{"formula": "gaseous Ti(CF3)(OMe)3", "case": "name: trimethoxo(trifluoromethyl)titanium", "xc": "ωB97M-V//ωB97X-D3(BJ)", "Ti 3d contribution to the orbital occupied by the extra electron at the optimized anion geometry [%]": 83, "O 2p contribution to the orbital occupied by the extra electron at the optimized anion geometry [%]": 6, "proportion of the added electron's orbital lying outside the occupied shells of the free atoms at the optimized anion geometry [%]": 8, "√⟨r²⟩ of the excess-electron orbital at the anion's equilibrium structure [Å]": 1.2}